Computed values

| compound | symmetry | system | method | remark | result |
|---|---|---|---|---|---|
| amorphous-phase Al2SiO5 | - | reaction Si-O + HF → Si-F + H-O of one molecule with one Si-O bond, one reaction site chosen for a low transition state: 1.58 Å bond, attacked Si 4-fold coordinated by O, leaving O linked to 1 Si and 1 Al at 142° from the bond | PBE0-D3(BJ) on r2SCAN+rVV10 geometries | the same calculation in r2SCAN+rVV10 missed its lab check on reaction energies; a learned potential made the glass; other bonds change too; the search is unsure in glasses with a metal; the attacked bond doesn't fully break | reaction energy ΔE referenced to the isolated molecule and the bare glass, negative if favorable -0.39 eV |
| MoH2(cyclo[CCHCHCHCH])Cp adsorbed on Mo(111) | - | - | rev-vdW-DF2 | - | Bader net charge Q_ads -1.79 e; Δφ on adsorption at 1.55 nm² per adsorbate -0.35 eV; harmonic ν_max of the adsorbate 3139 cm^-1 |
| alpha-quartz SiO2 | P3221 | P on O's site, net spin 1 μB at charge +4 and 0 μB at charge +3, in a metastable form at charge +4 | HISS | it has rearranged away from the named sites; one charge is never the lowest (negative U); an unsure charge correction | mass-weighted atomic displacement between the relaxed +4 and +3 charge states 14.11 amu^½ Å; maximum ionic displacement between the +4 and +3 charge states 1.21 Å |
| amorphous oxide with a metal composition of In:Ga:Zn = 1:4:1 | - | In atom (bonded to 6 O; 2.50 Å from the defect) at interstitial H (charge +1; as a hydroxyl; nearest metals In at 2.5 Å, In at 2.7 Å, Ga at 3.0 Å, In at 3.2 Å and In at 3.3 Å) | LAK on r2SCAN geometries | such values missed their lab check, which had only other elements; a learned potential made the glass | C_Q(¹¹⁵In) -122 MHz |
| gas-phase NH3⁺ formation via e⁻ + SiCl3(NH3) → SiCl3 + NH3⁺ + 2e⁻ | - | - | CCSD(T)//ωB97X-D3(BJ) | not checked against measurements | thermochemical onset at 0 K 10.40 eV |
| C2H4 on an otherwise clean Pt(111) surface | - | not dissociated, surface concentration 0.94E14 cm-2 | r2SCAN+rVV10 | - | shortest C-Pt bond length between adsorbate and surface 2.09 Å; maximum adsorption-induced C–C bond length change 0.161 Å; largest C-H bond length change, adsorbed minus free molecule 0.007 Å |
| deprotonation of [Ge(HO2)(OH)3(H2O)] to [Ge(HO2)(OH)4]⁻ and H⁺ in aqueous solution | - | ligand, in any protonation state: peroxide | DLPNO-CCSD(T)/CBS//B3LYP-D4 plus ωB97M-V/SMD solvation with no outer waters and a literature proton hydration energy | the same calculation in ωB97M-V/SMD missed its lab check; the method's mean absolute error on like measurements is 4.4 log units | dissociation constant (pKa, 25 °C) 5.1 |
| WC | P-6m2 | substrate-free layer, 1.75 nm thick, parallel to the (11-20) plane, number of atomic layers N = 12 | PBEsol on rescaled r2SCAN geometries | functionals differ widely on its moments | N(EF) 0.258 states/(eV atom) |
| H loss from cyclo[CH2CH2CH2CH2CH]* to the surface, giving cyclo[CH2CH2CH2CHCH]* + H*, on Ru(10-11) | - | - | rev-vdW-DF2 | not checked against measurements | ΔEr (each adsorbed species calculated separately) -0.64 eV |
| gas-phase dissociative ionization e⁻ + HfH(vinyl)3 → Hf(vinyl)3⁺ + H + 2 e⁻ | - | - | B2GP-PLYP-D3(BJ)//ωB97X-D3(BJ) | not checked against measurements | thermochemical onset at 0 K 8.91 eV |
| CdTe | F-43m | inclusion of four hexagonally stacked layers on (111), both faces together, repeated every 61 Å | DFT-r2SCAN | not checked against measurements | computed band gap of the perfect crystal 1.173 eV |
| ZrN | Fm-3m | interstitial Sn | optB86b-vdW on r2SCAN geometries | not checked against measurements; it pushes an atom of N off its site | solution energy of Sn relative to bulk Sn 12.17 eV |
| amorphous oxide with a metal composition of In:Ga:Zn = 1:1:4 | - | Ga atom (bonded to 4 O; 3.32 Å from the defect) at interstitial H (charge -1; as H on metal; nearest metals Zn at 1.7 Å, In at 1.8 Å, Zn at 2.6 Å, Ga at 3.2 Å and Zn at 3.2 Å) | LAK on r2SCAN geometries | such values missed their lab check; a learned potential made the glass; usually not the lowest form at this charge; the sign means little, as η is near 1 | C_Q (e²qQ/h) of ⁷¹Ga -13.8 MHz |
| alpha-SnO | P4/nmm | interstitial Cu atom | r2SCAN+rVV10 with HSE06 band edges + a hydrogenic model with r2SCAN's band mass | an unsure finite-size correction; a lower state may be missing; less sure for a partly filled d or f shell; this method missed its lab check | ε(+/0) − Ev 0.26 eV; Ec − ε(+/0) 0.01 eV |
| bare (001) face of TiSi2 in the C54 structure (Strukturbericht notation) | - | reaction Ru(cymene)(chd) → Ru(cymene)* + chd* (with further changes of bonds; Ru(cymene)(chd) = (1,3-cyclohexadiene)(p-cymene)ruthenium), in-plane cell area 1.57 nm² | optB88-vdW//r2SCAN+rVV10 | r2SCAN+rVV10 missed its lab check on barriers; a higher saddle may lie on the way; the adsorbed molecule has a nearly broken bond; the slab has a lower form | reaction barrier from the adsorbed state 0.45 eV |
| hydroxyl-covered (0001) face of alpha-Al2O3 bearing 15.3 bridged OH groups per square nanometre | - | surface O atom (bonded to 2 Al, and to Hf of the adsorbate; accepting an H bond from O; level with the adsorbate-free surface's top heavy atom) beside the adsorbed product of the step O-H* + HfBr4 → O-HfBr3* + HBr, coverage = 0.73/nm2 | r2SCAN on r2SCAN+rVV10 geometries | the product may have lower forms | net Bader charge of the oxygen atom in the ground state -1.45 e; O Bader charge (core-hole state, incl. hole charge) -0.86 e |
| Br⁻ production by DEA to gas-phase SiCl2Br with SiCl2 as the neutral fragment | - | - | ωB97M-V//ωB97X-D3(BJ) | not checked against measurements | thermochemical onset at 0 K -1.29 eV |
| H-occupied O vacancy in amorphous In-Zn oxide with In:Zn = 1:2 | - | - | HISS | a learned potential made the glass; not checked against measurements; leaves out levels buried in the valence band; some of its traps are shallow in r2SCAN, and may ionise in a larger cell | site-to-site spread (SD) of the occupied defect Kohn-Sham eigenvalue, charge state -1 0.48 eV |
| (0001)-oriented 4H-SiC in which every outermost silicon atom carries one fluorine atom | - | etch step (*C)3SiF + H(g) → (*C)2SiHF + *C• (H• breaking the Si-C back bond, from the Si side), A_cell = 0.98 nm² | r2SCAN+rVV10 | this method missed its lab check on barriers; a higher saddle may lie on the way; a lower path may exist; on the hexagonally stacked one of this polytype's two terraces; semilocal DFT tends to lower or remove radicals' barriers | activation energy Ea with respect to the adsorbed reactant state 0.94 eV; energy of the transition state with respect to the infinitely separated reactants 0.90 eV; reverse activation barrier 0.11 eV; effective activation energy Ea,eff (greatest rise from any state to any later state) 0.94 eV |
| gas-phase reaction MoCl5 + B(OH)(OSiH3)2 → Mo(OB(OSiH3)2)Cl4 + HCl | - | second reactant: a molecular model of boron's hydroxyl; surface modeled: silica | r2SCAN-D4//ωB97X-D3(BJ) | not checked against measurements | H(TS) − H(separated reactants) at 298 K on the doublet (S = 1/2) surface 14.6 kJ/mol |
| gaseous SiCl2I | - | name: dichloroiodosilyl radical | CCSD(T)//ωB97X-D3(BJ) | - | adiabatic ionization potential 7.57 eV |
| gaseous ScF2 | - | name: scandium difluoride | ωB97M-V//ωB97X-D3(BJ) | - | Sc 4s AO contribution to the ionized MO (vertical ionization) 59 %; Sc 3d AO contribution to the ionized MO (vertical ionization) 25 %; contribution from outside the free atoms' occupied shells to the orbital emptied by vertical ionisation 15 %; rms radius of the hole orbital for vertical ionization 1.8 Å |
| hexagonal GaN (P63mc) in which Zn substitutes for 1.39% of the Ga (dopant concentration 6.1×10²⁰ cm⁻³) | - | periodically repeated neutral impurity with 3m point symmetry, at the pure host's r2SCAN lattice constants | DFT-r2SCAN | not checked against measurements | mean radius R1 of the first coordination shell of Zn 2.009 Å; minimum nearest-neighbor bond length d_min of Zn 2.005 Å; longest first-neighbour distance around the zinc atom 2.010 Å; deviation of the zinc position from the ideal site 0.01 Å; mean nearest-neighbour distance at the substitution site in the pristine host 1.948 Å |
| monolayer MoS2 on a polar monolayer of α-In2Se3 | - | √7×√7 on 2×2 cells, rotated by 19°, the polar layer strained to fit, the polar layer's dipole away from MoS2, which lies on its sixfold side | rev-vdW-DF2 | not checked against measurements | computed band gap 0.40 eV |
| N on O's site in amorphous InGaZnO4 | - | at an O site originally bonded to Ga at 1.89 Å, Zn at 2.02 Å, In at 2.18 Å | DFT-r2SCAN | a learned potential made the glass; not checked against measurements, and a related check on crystals missed; a single hole may be bound too weakly; one site in one model | effective electron–electron correlation energy U 0.67 eV |
| gas-phase reaction GeCl2(thf) → GeCl2 + THF | - | thf: tetrahydrofuran | CCSD(T)//PBE0-D3(BJ) | not checked against measurements | bond dissociation enthalpy, ΔH_298 77.0 kJ/mol |
| splitting of the silicon model compound Si(OH)3-SiH3 at the Si-Si bond by HF in water | - | 6 additional explicit water molecules, 1 M etchant, associative mechanism | PBE0-D3(BJ)/SMD//B3LYP-D4 | this method missed its lab check | ΔG(separated reactants → reactant complex) at 25 °C 12.7 kJ/mol; relative Gibbs energy of TS1 (Si-F formation, 25 °C, separated reactants taken as zero) 58.7 kJ/mol; Gibbs energy of the addition intermediate at 25 °C measured from the isolated reactants 49.9 kJ/mol; ΔG‡ measured from the separated reactants at 25 °C (TS2: Si–Si scission and H transfer) 74.5 kJ/mol; Gibbs energy ΔG of the post-reactive complex relative to the reactants at infinite separation (25 °C) -94.5 kJ/mol |
| a-GaZnO (Ga:Zn = 1:2) | - | H on metal at an O vacancy holding one H (charge -1; with two electrons trapped on metals) | HSE06 on r2SCAN geometries | such values missed their lab check, which had only other elements; a learned potential made the glass; some sites may ionize in a larger cell; some sites include a lasting rearrangement of the glass; most sites are probably less stable than at charge +1 | ²H C_Q magnitude (mean of 5 sites) 0.072 MHz; unsigned quadrupolar coupling C_Q of the ²H nucleus, lowest value among 5 sites 0.052 MHz; largest absolute ²H quadrupole coupling constant C_Q among 5 sites 0.092 MHz; standard deviation (1σ) of the magnitude of the ²H quadrupolar coupling constant C_Q over 5 sites 0.019 MHz |
| hydroxylated (-111) surface of monoclinic HfO2 with 2.3 terminal OH/nm² and 2.3 bridging OH/nm² | - | band of the bend of OH bonded to two Hf (mixed with the Hf-O stretch of OH bonded to two Hf; the 4th highest in wavenumber of 5 such; one mode per cell) at the reacting site after the step O-HfCl3* + H2O → O-HfCl2(OH)* + HCl (earlier: HfCl4 binds at O-H and loses Cl as HCl), 1.3 nm² per periodic cell | DFT-PBEsol | not checked against measurements; the product may have lower forms; rough, from few k-points | IIR per cell (in-plane, x + y) 16 km/mol |
| a-Si3N4 slab terminated by NH2 (4.3 nm⁻²) and NH (4.3 nm⁻²) | - | reaction [C5H7O2]* + Hf(NO3)4 → NO3* + [C5H7O2]Hf(NO3)3 at a full inhibitor layer of acetylacetone (enol) (bound by Hacac + NH2* → C5H7O2* + NH3; 3.4 per nm²), less one molecule per cell,, in-plane cell area 1.16 nm² | HSE06-D3(BJ)//r2SCAN+rVV10 | not checked against measurements; its edge-sharing tetrahedra may be unusually reactive; one patch of a glass that a learned potential made; the separated products may be too high; the slab has a lower form | reaction energy to the fully separated products, referenced to the separated reactants -0.34 eV |
| H-terminated Si0.75Ge0.25(001)-(2×1), pseudomorphically strained to Si (−1.0%) | - | reaction GeH4(g) + H* → GeH3* + H2(g) (exchange with a surface group; the molecule's Ge atom gives one of its own H atoms to the leaving group, and takes the surface's) at a surface Si atom, in-plane supercell area 2.36 nm² | HSE06-D3(BJ)//r2SCAN+rVV10 | not checked against measurements; a higher saddle may lie on the way; one random arrangement of the alloy; other bonds change too | energy barrier measured from the adsorbed state 2.15 eV; ETS − E(separated reactants) 1.84 eV; Eb,rev referenced to the adsorbed products 2.31 eV; Ea,overall incl. desorption (largest energy increase from any state to a later one) 2.15 eV |
| 5-layer stack of WSe2 in AbA BcB AbA BcB CaC stacking | - | stacking listed bottom to top, anions in uppercase | HSE06 on r2SCAN+rVV10 geometries | not checked against measurements | computed band gap 1.64 eV |